non-crystalline SiO2 carrying 4.1 Si-CH3 terminations per nm² of surface, reacted Cl2 (split into CH3Cl (with CH3 from the slab, with no bond to the surface) and Cl (on Si)), surface concentration Γ = 0.69 nm⁻²; r²SCAN on r²SCAN+rVV10 geometries (remark: one small patch, and a learned potential made the glass; other products may be lower); ΔE_vac relative to the adsorbate-free surface 0.25 eV